| compound | case | method | remark | result |
|---|---|---|---|---|
| bromine adatom layer on the silicon-terminated (112) surface of the tetragonal polymorph of MoSi2 | lateral cell area: 1.24 nm² | RPBE//rev-vdW-DF2 | not checked against measurements; the surface itself rearranges | adsorbate formation energy averaged over the layer, 6.5 nm⁻², with the chemical potential set by Br2(g) -1.32 eV; adsorbate formation energy averaged over the layer, 8.1 nm⁻², with the chemical potential set by Br2(g) -1.08 eV; adsorbate formation energy averaged over the layer, 9.7 nm⁻², with the chemical potential set by Br2(g) -0.83 eV |
| atomic Br adlayer on the Si/Ti-terminated C54-TiSi2(131) surface (a < b < c) | lateral cell area: 1.11 nm² | optB88-vdW//rev-vdW-DF2 | not checked against measurements | adsorbate formation energy averaged over the layer, 0.9 nm⁻², with the chemical potential set by Br2(g) -2.60 eV; adsorbate formation energy averaged over the layer, 1.8 nm⁻², with the chemical potential set by Br2(g) -2.57 eV; adsorbate formation energy averaged over the layer, 2.7 nm⁻², with the chemical potential set by Br2(g) -2.56 eV; adsorbate formation energy averaged over the layer, 4.5 nm⁻², with the chemical potential set by Br2(g) -2.33 eV; adsorbate formation energy averaged over the layer, 5.4 nm⁻², with the chemical potential set by Br2(g) -2.27 eV; adsorbate formation energy averaged over the layer, 7.2 nm⁻², with the chemical potential set by Br2(g) -1.96 eV |
| P-covered Mo(110) surface (atomic P adlayer) | lateral cell area: 1.12 nm² | r2SCAN+rVV10//rev-vdW-DF2 | - | mean energy of formation per adsorbate from PH3(g) and H2(g) at 14.3 per nm² -1.36 eV; mean energy of formation per adsorbate from PH3(g) and H2(g) at 15.2 per nm² -1.25 eV |
| an adlayer of Me-amd on Ni/Si-terminated NiSi(111) | 1.54 nm² cell, Me-amd: N,N'-dimethylacetamidinate | rev-vdW-DF2 | not checked against measurements; a forced packing, past saturation | average formation energy per adsorbate at a coverage of 4.5 nm⁻², relative to gas-phase CH4, NH3 and H2 3.89 eV |
| Al(CH3)-covered Ru(10-11) | lateral cell area: 0.93 nm² | r2SCAN+rVV10//rev-vdW-DF2 | not checked against measurements | ΔE_f per adsorbate at 9.7 nm^-2 vs. Al(s), CH4(g), H2(g), mean -1.30 eV; ΔE_f per adsorbate at 10.8 nm^-2 vs. Al(s), CH4(g), H2(g), mean -1.10 eV |
| adlayer of Me-amd on Si-terminated CoSi2(111) | 1.12 nm² cell, Me-amd: N,N'-dimethylacetamidinate | rev-vdW-DF2 | not checked against measurements; the surface itself rearranges; a forced packing, past saturation; the thin slab's top layer has slid | average formation energy per adsorbate at a coverage of 4.5 nm⁻², relative to gas-phase CH4, NH3 and H2 4.24 eV; average formation energy per adsorbate at a coverage of 5.4 nm⁻², relative to gas-phase CH4, NH3 and H2 4.81 eV |
| an adlayer of CH3C on Ir(111) | 1.03 nm² cell | RPBE//rev-vdW-DF2 | - | mean energy of formation per adsorbate from CH4(g) and H2(g) at 1.0 per nm² 1.35 eV; mean energy of formation per adsorbate from CH4(g) and H2(g) at 2.9 per nm² 1.42 eV; mean energy of formation per adsorbate from CH4(g) and H2(g) at 3.9 per nm² 1.47 eV; mean energy of formation per adsorbate from CH4(g) and H2(g) at 4.8 per nm² 1.54 eV; mean energy of formation per adsorbate from CH4(g) and H2(g) at 5.8 per nm² 1.60 eV; mean energy of formation per adsorbate from CH4(g) and H2(g) at 6.8 per nm² 1.68 eV |